[B3LYP-D4/C-PCM with 12 explicit outer waters] [CeF(H2O)7]²⁺ dissolved in water, dodecahedral, doublet (remark: a structure keeps a stray imaginary mode): d_avg(Ce–F) = 2.307 Å, mean Ce–O(aqua) distance = 2.615 Å, total number of HBs donated to the outer solvating waters = 13, H-bond count with outer waters (solute as acceptor) = 6
[B3LYP-D4/C-PCM with 12 explicit outer waters] aqueous [CeF6]³⁻, octahedral, doublet: d_avg(Ce–F) = 2.349 Å, total number of HBs donated to the outer solvating waters = 0.00, H-bond count with outer waters (solute as acceptor) = 11
[B3LYP-D4/C-PCM with 12 explicit outer waters] [CeF4(H2O)4] species in an aqueous medium, dodecahedral, S = 0: d_avg(Ce–F) = 2.175 Å, mean Ce–O(aqua) distance = 2.564 Å, total number of HBs donated to the outer solvating waters = 7, H-bond count with outer waters (solute as acceptor) = 7
[B3LYP-D4/C-PCM with 12 explicit outer waters] [CeF3(H2O)3] species in an aqueous medium, octahedral, one unpaired electron: d_avg(Ce–F) = 2.273 Å, mean Ce–O(aqua) distance = 2.594 Å, total number of HBs donated to the outer solvating waters = 6, H-bond count with outer waters (solute as acceptor) = 4